Simulation summary

clean Ru(0001) surface, C atom (in C14H17Ru; bonded to H, 2 C and Ru, and to Ru of the surface; one of 2 alike) of the adsorbed product of the step Ru(EtCp)2 → C14H17Ru* + H* (Ru(EtCp)2 dissociates at a C-H bond of an ethyl's CH3), coverage 0.99 per nm² | PBEsol ΔSCF on r²SCAN+rVV10 geometries (remark: not checked against measurements; the product may have lower forms) | core-level C 1s binding-energy shift (relative to C bonded to H, 2 C and Ru in gaseous Ru(EtCp)2, the lower in binding energy of 2 such, after adding the adsorbate-free surface's work function): 0.42 eV
hydroxylated m-ZrO2(-111) slab with 4.5 bridge-bonded OH per nm² of surface, C atom (in C6H6N; bonded to H and 2 C, and to Zr of the surface) of the adsorbed product of the step OH* + aniline → NHPh* + H2O, coverage 0.75 per nm² | HSE06 ΔSCF on r²SCAN+rVV10 geometries (remark: not checked against measurements; the product may have lower forms) | core-level C 1s binding-energy shift (relative to C bonded to H and 2 C in gaseous aniline, C-C 1.39 to 1.40 Å): -1.40 eV
bare monoclinic HfO2(-111), C atom (bonded to 3 H and N; C-N 1.46 Å) of intact adsorbed Hf(NMe2)4, coverage 0.76 per nm² | PBEsol ΔSCF on r²SCAN+rVV10 geometries (remark: not checked against measurements) | core-level shift of C 1s, referenced to C bonded to 3 H and N in isolated Hf(NMe2)4, mean of 8 such atoms: -0.13 eV
bare Si(111), with adatoms and rest atoms (2×2), C atom (in CH3; bonded to 3 H, and to Si of the surface) of reacted AlMe2Cl (split into CH3AlCl (on Si) and CH3 (on Si)), coverage 0.65 per nm² | HSE06 ΔSCF on r²SCAN+rVV10 geometries (remark: not checked against measurements; the real surface's full reconstruction is left out; other products may be lower) | shift in C 1s binding energy from that of C bonded to 3 H and Al in gas-phase dimethylaluminum chloride (DMAC): -1.00 eV
amorphous SiO2 with 4.1 OH per nm², C atom (in a molecule with no bond to the surface; bonded to 3 H and C; 0.7 Å below the adsorbate-free surface's top heavy atom; one of 2 alike) of intact adsorbed (3-aminopropyl)triethoxysilane, coverage 0.69 per nm² | PBEsol ΔSCF on r²SCAN+rVV10 geometries (remark: not checked against measurements; one small patch, and a learned potential made the glass; the surface is metastable, as it has a lower form) | core-level C 1s binding-energy shift (relative to C bonded to 3 H and C in gaseous APTES): -0.21 eV
bare Pt(111), C atom (in C5MoO5; bonded to O and Mo, and to Pt of the surface; one of 3 alike) of reacted Mo(CO)6 (split into C5MoO5 (on Pt) and CO (on Pt)), coverage 0.94 per nm² | r²SCAN ΔSCF on r²SCAN+rVV10 geometries (remark: not checked against measurements; other products may be lower) | C 1s core-level shift (work function of the adsorbate-free surface added) with respect to C bound to O and Mo in gaseous molybdenum hexacarbonyl: -2.30 eV | initial-state part of the C 1s shift (relative to C bonded to O and Mo in gaseous hexacarbonylmolybdenum, after adding the adsorbate-free surface's work function): 0.33 eV | final-state (screening) part of the C 1s shift (relative to C bonded to O and Mo in gaseous hexacarbonylmolybdenum, after adding the adsorbate-free surface's work function): -2.63 eV
SiO2/4H-SiC(1-100), C atom (bonded to 3 Si at 1.78 to 1.80 Å; 3.3 Å from the defect's centre; 1.2 Å into the 4H-SiC from the interface) at interstitial C (charge 0; 1.1 Å into the amorphous SiO2 from the interface) in a stack | r²SCAN ΔSCF on HSE06 geometries (remark: atoms' shifts narrowly missed their lab check; one small model of the interface) | C 1s binding energy shift with respect to the average in the interior of defect-free 4H-SiC: -1.72 eV
bare anatase TiO2(101), C atom (bonded to 2 C and F; one of 2 alike) of intact adsorbed hexafluorobutadiene, coverage 0.86 per nm² | r²SCAN ΔSCF on r²SCAN+rVV10 geometries (remark: not checked against measurements; at best metastable, as a reacted form is lower) | core-level shift of C 1s relative to C bonded to 2 C and F in gaseous C4F6: -0.65 eV | initial-state part of the C 1s shift (relative to C bonded to 2 C and F in gaseous C4F6): 0.60 eV | final-state (screening) part of the C 1s shift (relative to C bonded to 2 C and F in gaseous C4F6): -1.25 eV
bare GaN(10-10) surface, C atom (bonded to H and 2 C, and to Ga of the surface) of intact adsorbed acetylacetone (enol), coverage 1.01 per nm² | PBEsol ΔSCF on r²SCAN+rVV10 geometries (remark: not checked against measurements; at best metastable, as a reacted form is lower) | C 1s CLS vs. gaseous acetylacetone (C site bonded to H and 2 C): -0.87 eV
hydroxylated α-Al2O3(0001) surface with 15.3 bridging OH groups per nm², C atom (in C5H5Ni; bonded to H, 2 C and Ni; one of 5 alike) of the adsorbed product of the step O-H* + NiCp2 → O-Ni(C5H5)* + CpH, coverage 0.73 per nm² | HSE06 ΔSCF on r²SCAN+rVV10 geometries (remark: not checked against measurements; the product may have lower forms) | C 1s chemical shift referenced to the carbon atom bonded to 4 H in the free CH4 molecule: -2.20 eV
clean Pd(111) surface, C atom (in C2H5Al; bonded to 2 H, C and Al) of reacted AlEt3 (split into C2H5Al (on Pd) and 2 × C2H5 (on Pd)), coverage 0.95 per nm² | r²SCAN ΔSCF on r²SCAN+rVV10 geometries (remark: not checked against measurements; other products may be lower) | core-level C 1s binding-energy shift (relative to C bonded to 2 H, C and Al in gaseous AlEt3, after adding the adsorbate-free surface's work function): -0.65 eV | initial-state part of the C 1s shift (relative to C bonded to 2 H, C and Al in gaseous AlEt3, after adding the adsorbate-free surface's work function): 1.39 eV | final-state (screening) part of the C 1s shift (relative to C bonded to 2 H, C and Al in gaseous AlEt3, after adding the adsorbate-free surface's work function): -2.04 eV
clean 4H-SiC(11-20) surface, C atom (bonded to H and 2 C; one of 2 alike) of intact adsorbed pyridine, coverage 0.93 per nm² | PBEsol ΔSCF on r²SCAN+rVV10 geometries (remark: not checked against measurements) | shift in C 1s binding energy relative to C with H and 2 C neighbours in gas-phase pyridine, averaged over 2 such atoms: -1.64 eV